ReVTi (Imma) by r²SCAN → density of states within about 0.2 eV of the Fermi level 0.442 states/eV per atom
In<sub>2</sub>Ag<sub>8</sub>AuSb (Amm2), biaxially strained by +1.6% in the (001) plane by GGA-PBE → volume 19.8 Å³/atom
InBiPI, sheet by GGA-PBEsol (remark: doubtful) → ionization energy 4.44 eV
beta-tin nitride, biaxially strained by -3% in the (0001) plane by revPBE+D3(BJ) (remark: doubtful: the gap is so narrow that the bands may be crossed or inverted) → calculated band gap 0.07 eV; vs measured: unstrained Sn3N4 (γ, spinel, Fd-3m): band gap = 1.55 eV
WTaSi<sub>4</sub> (C2/m), biaxially strained by +2.4% in the (010) plane by GGA-PBE → lattice constant a 8.860 Å, lattice constant b 3.192 Å, lattice constant c 6.672 Å, density 9.059 g/cm³, mean distance to the nearest neighbour 2.666 Å, shortest distance from Si to its first shell of neighbours 2.658 Å
ZnSn<sub>5</sub>O<sub>6</sub> (Pmm2), -1% uniaxial strain parallel to [010] by r2SCAN+D3(BJ) → volume 17.1 Å³/atom
beta-quartz silica by GGA-PBE → lattice constant a 5.107 Å, lattice constant c 5.588 Å, density 2.371 g/cm³, mean distance to the nearest neighbour 1.623 Å, shortest distance from O to its first shell of neighbours 1.623 Å, longest distance from O to its first shell of neighbours 1.623 Å; vs measured: a = 4.999, c = 5.457 Å (high quartz), density = 2.53 g/cm³ (β-quartz, high-temperature form)
Pb<sub>2</sub>SnSeTe<sub>2</sub> (P-3m1), +1.2% uniaxial strain parallel to [11-20] by r²SCAN → volume 32.3 Å³/atom
zinc-blende GaAs (F-43m) by bond-order (force field) → Vickers hardness (empirical estimate) 6.167 GPa, longitudinal speed of sound in a polycrystal 4.953 km/s, transverse speed of sound in a polycrystal 2.779 km/s, elastic Debye temperature 325.1 K; vs measured: Knoop hardness = 750 kgf/mm² (cubic, 298 K), longitudinal speed of sound = 5150 m/s, transverse speed of sound = 3.35 km/s (single crystal, 300 K, piezoelectrically active shear mode), Debye temperature = 345 K (cubic, 300 K)
WPtS<sub>2</sub>Te<sub>2</sub> (P3m1) by SevenNet-0 (machine-learned potential) (remark: doubtful: it includes the strain energy of another functional's geometry) → energy of formation -0.43 eV/atom
Ru<sub>3</sub>OsSb<sub>8</sub> (C2/m) by GGA-PBEsol (remark: without LO-TO splitting) → top optical phonon 245 cm-1
TiZnCdSe<sub>4</sub> (I-4), biaxially strained by +1.5% in the (001) plane by GGA-PBEsol → hole mass (harmonic mean over directions) 0.868 m_e, energy relative to the unstrained cell 1.604 meV/atom, mean in-plane stress, positive in tension 0.751 GPa